Simulation summary

| formula | symmetry | functional | remark | formation energy from the elements [eV/atom] |
|---|---|---|---|---|
| InAl3O6 | C2/m | PBEsol | - | -2.65 |
| cubic Cd3PbS4 | Pm-3m | PET-MAD-S 1.6 (machine-learned potential) | - | -0.68 |
| CoPtSe4 | C2/m | rVV10 | - | -0.31 |
| cubic LiYNiSn | F-43m | PBEsol | - | -0.64 |
| ErAuAg | I4mm | MACE-MPA-0 (machine-learned potential) | - | -0.65 |
| Au4Ag2Cd3 | C2/m | rVV10 | doubtful: it includes the strain energy of another functional's geometry | -0.05 |
| BaInTe2F | P4/mmm | PBEsol | - | -1.39 |
| tetragonal Ti2MnPt2CuAl2 | P-4m2 | PBEsol | - | -0.71 |